Computed values

LDA run on Ni4Al3Sn (Im-3m), neutral Al-on-Ni antisite, 32-atom cell finished: density of states within about 0.4 eV of the Fermi energy = 0.302 states/eV per atom